Sc-Pt-Ag-In compound ScPtAgIn [F-43m, no. 216]; r²SCAN; lattice constant a: 6.628 Å; density: 10.56 g/cm³; mean distance to the nearest neighbour: 2.870 Å; shortest distance between two atoms: 2.870 Å
CoSeBr [C2/m, no. 12]; HSE06; calculated band gap: 1.83 eV
Rb2SrSn2Se4 (rubidium strontium tin selenide) [C2/m, no. 12], (010) surface, t_film = 6.3 Å; HSE06; calculated smallest direct gap: 2.284 eV
NbCoP [P31m]; HSEsol; density of states within about 0.4 eV of the Fermi level: 0.477 states/eV per atom
Ir-Zn-Al compound Ir5ZnAl4 [P4/mmm, no. 123]; GGA-PBEsol; lowest optical phonon at the zone centre (negative if imaginary): 64.51 cm⁻¹
Sr3GeO5 [P-43m], Bi substituting for Ge, 1 in 4; HSE06 (remark: doubtful); calculated widest gap near the Fermi level: 1.493 eV
Sc-Au-Ag-In compound Sc4AuAg2In [R-3m, no. 166], neutral silver vacancy (V_Ag), 32 atoms per supercell, pure elements as reference; r²SCAN; defect formation energy: 1.18 eV
Ag-In compound Ag2In [Pnma, no. 62], (001) surface, t_film = 13.2 Å; GGA-PBEsol; density of states within about 0.2 eV of the Fermi level: 0.375 states/eV per atom